Calculated properties

Formula; Symmetry; System; Theory; Remark; Result
NaCl; Fm-3m, No. 225; tensile axis ∥ [100], all other σij = 0; r²SCAN; on a k-mesh that may miss the band edges; "calculated band gap (at 8.8% tensile strain) 5.74 eV; calculated band gap (at 9.4% tensile strain) 5.72 eV; calculated band gap (at 10% tensile strain) 5.71 eV"
Ge; P6₃/mmc, No. 194; hexagonal-diamond structure, in tension along [0001], other stresses relaxed; HSE06 on r2SCAN geometries; on a coarse k-mesh that may miss the band edges; band gap (at r2SCAN's highest stress) 0.00 eV